With HSE, we obtain for PbMgAsO4F (space group C2/c) a mean interatomic distance between fluorine and its 2 nearest neighbouring atoms of 1.921 Å.